Computed values

| crystal | space group | system | functional | remark | result |
|---|---|---|---|---|---|
| Hf2Nb2MoC5 | R-3m, no. 166 | - | MACE-MPA-0 (machine-learned potential) | without LO-TO splitting | ω_max(Γ) 675 cm⁻¹ |
| Ag3Bi | Pm-3m | - | BLYP | - | density of electronic states g(E) within roughly 0.2 eV on either side of the Fermi level 0.332 states/eV per atom; average electron speed at the Fermi level 10.12 10⁵ m/s |
| elpasolite Rb2NaInF6 | - | - | PBEsol | - | calculated Eg^dir 5.484 eV |
| double perovskite La2CrFeO6 | R-3 | +3% uniaxial strain along [1-100] | HSE06 | - | calculated VBM–CBM gap 2.55 eV |